Simulation summary

| Crystal | Symmetry | Case | Method | Remark | Result |
|---|---|---|---|---|---|
| Ti2Mo3Si4 | P21/c | - | DFT-PBEsol | - | density of states N(E) averaged over approximately E_F ± 0.4 eV 0.703 states/eV per atom |
| Ta3AlC2 MAX phase | - | Na atom occupying a Ta lattice site (Na_Ta) (3-fold site), 1 out of 24 | DFT-HSE06 | - | density of states N(E) averaged over approximately E_F ± 0.4 eV 0.179 states/eV per atom |
| TaNb | Fd-3m | Hf substituting for Nb, 1 in 16 | r²SCAN+SOC | - | density of states N(E) averaged over approximately E_F ± 0.4 eV 1.365 states/eV per atom |
| SrCa8Mg4 | C2/m | Hf atom occupying a Ca lattice site (Hf_Ca) (14-fold site), 1 out of 16 | DFT (LDA) | - | density of states N(E) averaged over approximately E_F ± 0.4 eV 1.140 states/eV per atom |
| LiRhF6 | R-3 | Fe atom occupying a Rh lattice site (Fe_Rh), 1 out of 4 | DFT-r2SCAN | doubtful: two programs disagree under PBEsol | density of states N(E) averaged over approximately E_F ± 0.4 eV 0.303 states/eV per atom; spin polarization ratio near the Fermi energy -95.67 %; cell spin magnetic moment 9 μ_B |
| Ca2PdAl3 | P63/mmc | Na substituting for Ca, 1 in 12 | r²SCAN+rVV10 | - | density of states N(E) averaged over approximately E_F ± 0.4 eV 0.387 states/eV per atom |
| Sr2Ir3AgSn4 | P-4m2 | neutral Ir-on-Sn antisite (site 2 of 3), 30-atom cell | r²SCAN+SOC | - | density of states N(E) averaged over approximately E_F ± 0.4 eV 0.631 states/eV per atom |
| U2SbN2 | I4/mmm | - | DFT-HSE06 | - | density of states N(E) averaged over approximately E_F ± 0.4 eV 0.392 states/eV per atom; spin polarization ratio near the Fermi energy 79.16 %; maximum spin magnetic moment on a single atom 1.302 μ_B |
| TaMo3S7Se | P3m1 | P atom occupying a S lattice site (P_S) (site 3 of 7), 1 out of 28 | v2-sregTM | - | density of states N(E) averaged over approximately E_F ± 0.4 eV 0.186 states/eV per atom |
| HfTaSn2S8 | C2/m | Bi atom occupying a Sn lattice site (Bi_Sn), 1 out of 4 | OFR2 | - | density of states N(E) averaged over approximately E_F ± 0.4 eV 0.310 states/eV per atom |
| delta-AuSn | - | Si atom occupying a Sn lattice site (Si_Sn), 6.25% Si doping | DFT-r2SCAN | - | density of states N(E) averaged over approximately E_F ± 0.4 eV 0.307 states/eV per atom |
| Ca2Ir3Si | R-3m | As atom occupying a Si lattice site (As_Si), 1 out of 4 | DFT-HSE06 | - | density of states N(E) averaged over approximately E_F ± 0.4 eV 0.393 states/eV per atom |
| Mo3VTe8 | Pmm2 | - | rVV10 | - | density of states N(E) averaged over approximately E_F ± 0.4 eV 0.397 states/eV per atom; spin polarization ratio near the Fermi energy -11.88 %; maximum spin magnetic moment on a single atom 0.699 μ_B |
| Sc3PdAg2 | P4/mmm | neutral Sc vacancy defect (v_Sc) (14-fold site), calculated in a cell of 24 atoms | DFT-r2SCAN | - | density of states N(E) averaged over approximately E_F ± 0.4 eV 0.816 states/eV per atom |
| MnFe6Ga | P-6m2 | neutral Fe vacancy defect (v_Fe) (site 2 of 2), calculated in a cell of 24 atoms | MGGAC | - | density of states N(E) averaged over approximately E_F ± 0.4 eV 0.664 states/eV per atom; spin polarization ratio near the Fermi energy -51.15 %; cell spin magnetic moment 58.34 μ_B; maximum spin magnetic moment on a single atom 3.923 μ_B |
| AuCu5Sn4Bi2 | P3m1 | - | DFT-PBEsol | - | density of states N(E) averaged over approximately E_F ± 0.4 eV 0.395 states/eV per atom |